Computed values

Q: What does HSE give for Bi6O8S (C2/m)?
A: The theoretical bandgap is 1.78 eV.